DFT results

Q: What does r2SCAN+rVV10 give for tetragonal Pb2RuO5 (lead ruthenium oxide) in I4mm?
A: The calculated minimum vertical gap between the valence and conduction bands is 1.07 eV and the calculated E_gap with SO coupling is 1.00 eV.

Task: estimate the DFT-r2SCAN result for tetragonal Ca2RuPtN (calcium ruthenium platinum nitride) in P4/mmm.
Answer: calculated band-gap energy 0.00 eV

Task: estimate the r2SCAN+rVV10 result for C10H18N2NiO8 in P21/c.
Answer: band-gap shift per unit pressure 36.1 meV/GPa, calculated derivative of the band gap with respect to ln V -0.71 eV, calculated direct band gap deformation potential ∂E_g,dir/∂ln V 1.06 eV, fractional change in magnetic moment per fractional change in volume -0.02 and bulk modulus 19.6 GPa

Q: What does DFT-HSE06 give for trigonal ZnCrTeO6 in P-31c?
A: The calculated minimum vertical gap between the valence and conduction bands is 2.27 eV and the calculated E_gap with SO coupling is 2.21 eV.

Q: What does DFT-r2SCAN give for tetragonal Sc-Ir-Sn compound Sc2IrSn in P4/mmm?
A: The incompressibility is 102 GPa.

Task: estimate the DFT-r2SCAN result for orthorhombic RhCuGe2 (rhodium copper germanide) in Pmc21.
Answer: DOS(E_F) 0.28 per eV per atom

Task: estimate the r2SCAN+rVV10 shifted to the HSE06 gap result for orthorhombic BaPrCuTe3 (barium praseodymium copper telluride) in Cmcm.
Answer: refractive index along the a axis at 589 nm 3.30, refractive index n_b at 589 nm 3.10 and refractive index for 589 nm light polarised parallel to the c-axis 3.39

Task: estimate the DFT-r2SCAN result for monoclinic Ag3Cl2F3 in Cm.
Answer: V/N 19.9 Å^3/atom

Q: What does DFT-HSE06 give for monoclinic K3Pu2SbTe6 in C2/m?
A: The calculated minimum vertical gap between the valence and conduction bands is 1.97 eV.

Task: estimate the r2SCAN+rVV10 result for monoclinic LiB2N2H11 in P21/c.
Answer: Pugh ratio (K/G) 1.90, P-wave velocity V_P 5.27 km s⁻¹, S-wave velocity V_S 2.93 km s⁻¹, average acoustic velocity 3.27 km s⁻¹, Debye characteristic temperature 497 K and minimal lattice thermal conductivity (k_min) 1.6 W m-1 K-1

Q: What does DFT-r2SCAN give for AgGa2O2(AsO4) in C2/c?
A: The energy spacing of the two uppermost valence bands is 0.00 eV.

Task: estimate the r2SCAN+rVV10 result for rhombohedral KCd4Sb3 (potassium cadmium antimonide) in R-3m.
Answer: Re ε_r at 633 nm wavelength 15 and imaginary permittivity ε″ at 633 nm 7.4